DFT results

r²SCAN run on Mg12In3Al in #123 finished: mean Bader charge (Mg) = 1.15 e, mean Bader charge (In) = -3.32 e, mean Bader charge (Al) = -3.84 e
r2SCAN+rVV10 run on C12H24AgI3S6 in #12 finished: mean Bader charge (Ag) = 0.45 e, mean Bader charge (C) = -0.10 e, mean Bader charge (H) = 0.06 e, mean Bader charge (S) = 0.00 e, mean Bader charge (I) = -0.24 e